With DFT (PBEsol), we obtain for diffusion of the Ni self-interstitial along the Σ5 (310)[001] symmetric tilt grain boundary in fluorite NiSi2 (remark: not checked against measurements; the defect's lowest form includes an antisite, and might come apart) a segregation energy from the same defect in bulk NiSi2 (negative if bound) of -1.56 eV.